* c-BN, complex of a vacancy on the nitrogen sublattice and a carbon-on-nitrogen substitution, charge 0, atom: B with 1 C at 1.51 Å and 2 N at 1.52 Å, 1.5 Å from the defect: DFT-r2SCAN net Bader charge on B in the ground state 1.93 e, B Bader charge variation ΔQ with respect to the perfect lattice -0.26 e